First-principles data

r2SCAN+rVV10 predicts that BF$_{3}$ precursor or reactant on a fluorinated monoclinic HfO$_{2}$($\bar{1}$11) surface with 18.3 fluorine atoms per nm² (coverage 0.76 × 10¹⁴ cm⁻², molecular state) (remark: the surface is metastable, as it has a lower form; a bond of the surface opens) has a closest bonding distance of adsorbate F to surface Hf of 2.20 Å, a closest bonding distance of adsorbate B to surface F of 1.57 Å and a largest Δd(B-F) on adsorption of 0.156 Å.